Calculated properties

Mg$_4$Sc$_5$Ni in No. 123, uniaxial strain ε = -1% along [001]
functional: r2SCAN meta-GGA
average volume per atom: 21.8 Å3/atom

copper(I) dicyanamide (CuC$_2$N$_3$) in No. 63
functional: HSE06+D3
remark: doubtful
harmonic average of the effective mass of holes over crystal directions: 1.011 m_e